Simulation summary

NbPd (space group P4/nmm) by revTPSS -> density of states within about 0.4 eV of the Fermi energy 0.795 states/eV per atom
PdRu (space group P-6m2), 1 + 1 superlattice by LAK -> density of states within about 0.4 eV of the Fermi energy 1.346 states/eV per atom
Ta5V5Ru2 (space group Pmmm), 1 + 1 superlattice by optB86b-vdW -> density of states within about 0.4 eV of the Fermi energy 0.962 states/eV per atom
CoNiGa2 (space group P4/mmm), 4 + 4 superlattice by DFT-PBEsol -> density of states within about 0.4 eV of the Fermi energy 0.545 states/eV per atom
YPt2Pb (space group P63/mmc) by DFT-PBEsol -> density of states within about 0.4 eV of the Fermi energy 0.479 states/eV per atom
NdPt2Ge2 (space group I4/mmm) by mBEEF -> density of states within about 0.4 eV of the Fermi energy 1.162 states/eV per atom, spin polarization ratio near the Fermi energy 52.88 %, maximum atom-resolved spin moment 3.010 μ_B
NiPtSi (space group P4/nmm) by N12-SX -> density of states within about 0.4 eV of the Fermi energy 0.088 states/eV per atom
Sr2Zn2In4SnPb (space group P4mm), 1 + 1 superlattice by DFT-r2SCAN (remark: doubtful: the k-mesh, or the interpolation on it, may be too coarse) -> density of states within about 0.4 eV of the Fermi energy 0.274 states/eV per atom
Zr2WSi2 (space group P4/mbm) by WC -> density of states within about 0.4 eV of the Fermi energy 0.387 states/eV per atom
Mo4Rh2CoNi (space group Pmm2), 1 + 1 superlattice by WC (remark: doubtful: the average over energy may be far from the value at the Fermi level itself, and can even change the other way) -> density of states within about 0.4 eV of the Fermi energy 0.803 states/eV per atom
Sc3TiNiPt (space group P4/mmm), 1 + 1 superlattice by TM (remark: doubtful) -> density of states within about 0.4 eV of the Fermi energy 0.830 states/eV per atom, maximum atom-resolved spin moment 0.824 μ_B
MgHf2 (space group R-3m) by DFT-PBEsol -> density of states within about 0.4 eV of the Fermi energy 0.654 states/eV per atom, G_Hill 53.70 GPa, VRH Young's modulus 132.0 GPa, C11 160.6 GPa, C12 52.49 GPa, C13 35.86 GPa
ScTe (scandium monotelluride) (space group P63/mmc) by DFT (LDA) -> density of states within about 0.4 eV of the Fermi energy 0.688 states/eV per atom
Rh2PtAl4 (space group R-3m) by MS2 -> density of states within about 0.4 eV of the Fermi energy 0.285 states/eV per atom
Cr2Co2SiGe (space group P-6m2), 3 + 3 superlattice by DFT-PBEsol -> density of states within about 0.4 eV of the Fermi energy 1.083 states/eV per atom, spin polarization ratio near the Fermi energy 24.59 %, maximum atom-resolved spin moment 1.723 μ_B
Cr2Ir2CoNi (space group Pm), 1 + 1 superlattice by DFT-r2SCAN -> density of states within about 0.4 eV of the Fermi energy 0.937 states/eV per atom